First-principles data

Crystal & Space group & Method & Remark & Formation energy referenced to the I4/mcm phases of InTe and GaTe [meV atom⁻¹] \\
\hline
orthorhombic InGaTe$_{2}$ & I222 & LDA & doubtful: it includes the strain energy of another functional's geometry & 8.245 \\
InGa3Te4 & I422 & PBE & doubtful: the cell and its end members may not have kept one structure & -15.61 \\
tetragonal In$_{3}$GaTe$_{4}$ & I422 & PBE & doubtful: the cell and its end members may not have kept one structure & 25.89 \\